Simulation summary

a-Si0.56Al0.29B0.15OxNy (N/(N+O) = 0.5) by r2SCAN with HSE06's shift (remark: a learned potential made the glass) => theoretical Tauc gap 5.372 eV, refractive index at 633 nm 1.805
amorphous B62Si26Zr12 oxide by r2SCAN with HSE06's shift (remark: a learned potential made the glass) => theoretical Tauc gap 6.050 eV, refractive index at 633 nm 1.557